First-principles data

Calculations on the triangular-microfaceted close-packed step (B step) between Ti-terminated (111) terraces of TiN (titanium(III) nitride) (#225) (unreconstructed, one layer high, from the vicinal (221) surface with terraces 8.6 Å wide, second lowest-energy edge termination in PBEsol at midway chemical potentials, whose least coordinated atom is Ti with 2 neighbours, with 0.33 fewer N atoms per period than the crystal and its terraces would have) with LDA on rescaled PBEsol geometries (remark: such dipoles came out smaller than the few measured ones) yield a step dipole moment per period (positive if it lowers the work function) of 0.482 D. With RPBE//rev-vdW-DF2, we obtain for the reaction Ni(CH2CHCH2)2* → Ni(CH2CHCH2)(CH2CHCH)* + H* on Ni/Si-terminated NiSi(111) precovered with 5.2 Cl per nm² (1.16 nm² cell) (remark: the barrier may be too high, as the path starts above the reactants' lowest state; the layer rearranges into a higher form than its reference, and a lower one may exist; the search may have missed a lower arrangement of the layer) an energy of the transition state relative to the gas-phase reactant of 1.92 eV. Calculations on the Br interstitial in Ni₂Al₃ (#164) (most stable site, Br taken from HBr with release of H2) with RPBE on rescaled r2SCAN geometries (remark: not checked against measurements; the lowest interstitial has a host atom off its site, which may take a high barrier to reach) yield a solution energy (without zero-point energy) of 3.74 eV and a solution energy (with zero-point energy from r2SCAN) of 3.75 eV. With r2SCAN meta-GGA, we obtain for an O atom (bonded to 1 In and 2 Ga; 3.85 Å from the defect) at an O vacancy holding one H (charge +1; as H on metal; the missing O was bonded to 1 In and 2 Ga; nearest metals Ga at 1.8 Å, Ga at 2.0 Å, In at 2.6 Å, In at 3.3 Å and In at 3.3 Å) in amorphous indium gallium oxide with an atomic In:Ga ratio of 2:1 (remark: not checked against measurements; a learned potential made the glass; without the cell's charged background, about 0.2 eV higher per unit of positive charge; with the core hole its sign may differ) an initial-state O 1s binding-energy shift (relative to its element's mean in the defect-free film) of -0.01 eV and an initial-state O 1s binding-energy shift (relative to the same atom without the defect) of -0.02 eV. Calculations on the recoil ejection of MoBr from the surface of initially bare Mo(110), then modified (added Br: 3.6 per nm²) (kick along the outward normal to the group MoBr as a whole with ligands that it shared with its neighbours, which has 10 Mo-Mo and 2 Br-Mo bonds to the surface and whose Mo lies 2.07 Å below the highest atom, 0.84 nm² cell at 0 K, one trajectory after a recoil of 9.744 eV) with r2SCAN molecular dynamics yield a gain in potential energy (at 16.39 fs) of 1.08 eV, a gain in potential energy (at 34.19 fs) of 2.74 eV, a gain in potential energy (at 53.6 fs) of 4.09 eV, a gain in potential energy (at 75.13 fs) of 5.05 eV, a gain in potential energy (at 99.18 fs) of 5.93 eV and a gain in potential energy (at 130.12 fs) of 6.86 eV. Calculations on a near-interface Ga vacancy, SiO₂ on the polar faces of GaN (3.9 Å into the GaN from interface 2, the N face, (000-1), of GaN against SiO2, at a site bonded to 4 N) with HISS (remark: one site in one model; shallow levels aren't counted; the defect moves or rebonds away from this site) yield a stable charge with the Fermi level at the VBM of GaN of 4 e and a stable charge with the Fermi level at the CBM of GaN of -3 e. Calculations on Zr on La's site next to interstitial O in hexagonal La2O3 (P-3m1) (charge +1, at a 6-fold site of O, C1 symmetry) with PBEsol at r2SCAN's lattice yield a bond length O-O (at the defect) of 1.458 Å. Calculations on an O atom (bonded to 2 Ga and 1 Zn; 3.00 Å from the defect) at interstitial H (charge +1; as a hydroxyl; nearest metals Ga at 2.4 Å, Ga at 2.4 Å, Zn at 2.5 Å, Zn at 2.6 Å and Zn at 2.9 Å) in amorphous gallium zinc oxide with an atomic Ga:Zn ratio of 1:1 with r2SCAN meta-GGA (remark: such values missed their lab check; a learned potential made the glass) yield a quadrupole coupling C_Q of ¹⁷O of -5.48 MHz and a field-gradient asymmetry η of 0.71. With r2SCAN + T-matrix and Boltzmann transport, we obtain for P on Al's site in AlSb (F-43m) (charge +1, 1 unpaired electron, no free-carrier scattering, 1e20 defects/cm³, 300 K, relaxation-time approximation) (remark: this method missed its lab check on dopants that give free carriers; the defect's scattering is probably a little low; leaves out scattering by the defect's spin or reorientation) a phonon frequency (below which 50% of the heat is carried) of 1.6 THz and a phonon mean free path (below which 50% of the heat is carried) of 180 nm. With HSE06 hybrid DFT, we obtain for a complex of a Mn dopant on a Ga site and the F interstitial in wurtzite gallium mononitride (charge +2, spin 1/2, about Cs symmetry, nucleus: Ga with 4 N at 1.93 to 2.04 Å, 3.24 Å from the atom with the most spin, mean of 2 alike) (remark: may be spin-contaminated; the isotropic part lacks core polarization) an isotropic ⁶⁹Ga hyperfine coupling a of 45.5 MHz and an axial ⁶⁹Ga hyperfine coupling b (A∥ = a + 2b) of 1.50 MHz. With r2SCAN meta-GGA, we obtain for an In atom (bonded to 5 O at 2.11 to 2.26 Å) in amorphous phase of In-Ga-Zn-O with 2:3:1 cation stoichiometry (defect-free, quenched sample 6) (remark: such values missed their lab check, which had only other elements; a learned potential made the glass; the sign means little, as η is near 1) a quadrupole coupling C_Q of ¹¹⁵In of 159 MHz and a field-gradient asymmetry η of 0.96. Calculations on the reaction Co(CF₃)(CO)₄(g) + e⁻ → Co(CO)₄⁺(g) + CF₃(g) + 2e⁻ with B2GP-PLYP-D3(BJ)//ωB97X-D3(BJ) (remark: not checked against measurements; a ground state's spin is unsure) yield a thermochemical threshold energy at 0 K of 10.64 eV.